PBEsol on HSE06 geometries gives Li on Ga's site in β-Ga2O3 (space group C2/m) (charge -1, spin 1/2, on the Ga site with 4 O at a mean 1.84 Å, about Cs symmetry, nucleus: O with 2 Ga at 1.78 to 1.84 Å and 1 Li at 1.83 Å, 2.94 Å from the atom with the most spin, mean of 2 alike) a ¹⁷O A<sub>iso</sub> of -5.70 MHz, a ¹⁷O dipolar hyperfine coupling T (A∥ = a<sub>iso</sub> + 2T) of -16.8 MHz, a ¹⁷O NQCC of -4.87 MHz and a spin density integrated over the atom's Voronoi cell of 0.112 electrons.
PBEsol ΔSCF on r²SCAN+rVV10 geometries gives a C atom (bonded to N and 3 C) of intact adsorbed Ta(NtBu)(NEt2)3 on clean (001) face of TiSi<sub>2</sub> in the C54 structure (surface concentration Γ = 0.64 nm⁻²) (remark: not checked against measurements; the thin slab distorts; the surface is metastable, as it has a lower form; partly dissociated, with a bond stretched by over 18%; at best metastable, as a reacted form is lower; a bond of the surface opens) a core-level C 1s binding-energy shift (relative to C bonded to N and 3 C in gaseous Ta(NtBu)(NEt2)3, after adding the adsorbate-free surface's work function) of -0.47 eV.
RPBE on rescaled rev-vdW-DF2 geometries predicts that outward H migration at ferromagnetic Ni(100) (absorbed H (up to 2.15 Å deep) to adsorbed, each in its lowest-energy site, 1.8 atoms/nm²) (remark: the same calculation in rev-vdW-DF2 missed its lab check) has an overall activation barrier E<sub>a</sub> (not ZPE-corrected) of 0.32 eV.
HSE06 hybrid DFT gives an Os atom occupying a Ga lattice site in wurtzite gallium nitride (charge 0, spin 1/2, about Cs symmetry, nucleus: N with 3 Ga at 1.93 to 1.96 Å and 1 Os at 1.98 Å, 1.98 Å from the atom with the most spin) a site-projected net spin of p character (PAW sphere) of 0.016 electrons.
LAK with a full core hole on r²SCAN geometries predicts that an O atom (of a hydroxyl; neighbours Zn at 1.97 Å (which has 4 O), Zn at 2.01 Å (4 O), Zn at 2.02 Å (4 O); H at 1.032 Å; 1.03 Å from the defect) at interstitial H (charge +1; as a hydroxyl; nearest metals Zn at 2.3 Å, Zn at 2.3 Å, Zn at 2.6 Å, Zn at 2.6 Å and Zn at 2.7 Å) in a-InZnO (In:Zn = 1:5) (broadened by 1 eV, energy scale aligned to the experimental peak of ZnO) (remark: such values missed their lab check; a learned potential made the glass) has an E<sub>onset</sub> (O K-edge, σ = 0.25 Mb) of 533.69 eV, an O K-edge absorption centroid position in the 528–548 eV window of 539.85 eV, an oxygen K-edge absorption peak energy (1st of 3 peaks) of 536.5 eV, an O K-edge XAS peak position (peak 2 of 3) of 538.8 eV and an O K-edge absorption peak energy (3rd of 3 peaks) of 541.0 eV.
rev-vdW-DF2 gives the reaction HF* + O* → OH* + F* on Al/Cu-terminated θ-CuAl2(101) a breaking F-H bond distance at the TS of 1.03 Å, a TS H···O distance (bond formation) of 1.48 Å, a ν‡ (magnitude of the imaginary frequency, fixed slab) of 73 1/cm, a net Bader charge of the adsorbate at the transition state of -1.86 e and a ZPE correction to the forward barrier of 0.01 eV.
PBEsol ΔSCF on HSE06 geometries gives an O atom (bonded to 3 Al at 1.77 to 1.85 Å; 2.7 Å from the defect's centre; 2.4 Å into the amorphous Al2O3 from the interface) at an O vacancy (charge -1; spin moment 1 μB; at the interface) in a stack of orthorhombic Hf0.5Zr0.5O2(100) on amorphous Al2O3 (remark: atoms' shifts narrowly missed their lab check; one small model of the interface; the alloy is an ordered stand-in; the mean of any spin-split line) an O 1s binding energy shift with respect to the same atom without the defect of -0.36 eV.
r²SCAN+rVV10 gives EtOH adsorbed on hydroxylated monoclinic ZrO2(001), with 7.5 bridging OH per nm² (molecular adsorbate, areal density 0.93 nm⁻²) a Bader charge on the adsorbate (net, positive for electron loss) of 0.02 e and an E<sub>vac</sub>(after adsorption) − E<sub>vac</sub>(before adsorption) of -0.58 eV.